Calculated properties

Formula	Space group	Theory	Harmonic mean of the directional hole effective masses [m0]	Energy difference ΔE with respect to the C2 arrangement having 62% dissimilar-atom pairs [meV per atom]
Ga4Al3As7	P1	DFT-LDA	0.149	-0.247